PBEsol on HSE06 geometries predicts that the P-Li pair (P_N–Li_Ga) in hexagonal gallium nitride (charge -1, spin 1/2, about C3v symmetry, nucleus: Ga with 4 N at 1.94 to 1.95 Å, 4.72 Å from the atom with the most spin, mean of 6 alike) (remark: the isotropic part lacks core polarization) has an isotropic ⁶⁹Ga hyperfine coupling a of -3.42 MHz and an axial ⁶⁹Ga hyperfine coupling b (A∥ = a + 2b) of 0.73 MHz.

PBEsol on HSE06 geometries gives the H-Si pair (Hᵢ–Si_Ga) in zinc blende gallium arsenide (charge +1, spin 1/2, about C3v symmetry, nucleus: Ga with 4 As at 2.44 to 2.46 Å, 5.88 Å from the atom with the most spin, mean of 3 alike) (remark: this charge is never the stable one; the isotropic part lacks core polarization) an isotropic ⁶⁹Ga hyperfine coupling a of 54.5 MHz and an axial ⁶⁹Ga hyperfine coupling b (A∥ = a + 2b) of 3.56 MHz.

hybrid DFT (HSE06) predicts that the vacancy-Be pair (V_Ga–Be_Ga) in beta-gallium(III) oxide (charge -1, spin 1/2, on the Ga site with 4 O at a mean 1.84 Å and the Ga site with 6 O at a mean 2.00 Å, about C1 symmetry, nucleus: Ga with 5 O at 1.86 to 2.05 Å, 2.72 Å from the atom with the most spin) (remark: this charge is never the stable one; the ground state is unsure; the isotropic part lacks core polarization) has an isotropic ⁶⁹Ga hyperfine coupling a of -10.5 MHz and an axial ⁶⁹Ga hyperfine coupling b (A∥ = a + 2b) of 1.02 MHz.